Computed values

hydroxylated m-HfO2(-111) surface with terminal OH, bridging OH and H2O coverages of 2.3, 2.3 and 2.3 nm⁻², Cl atom (in Cl3Si; bonded to Si) of reacted SiCl4 (split into Cl3Si (on Hf and O) and Cl (with no bond to the surface)), at a coverage of 0.76/nm²; r2SCAN on r2SCAN+rVV10 geometries (remark: other products may be lower); net Bader charge of the chlorine atom in the ground state: -0.74 e; q_Bader(Cl) with the core hole (hole charge included): 0.03 e; adsorbate Bader electron gain in the core-hole state (overstates charge transfer): 0.18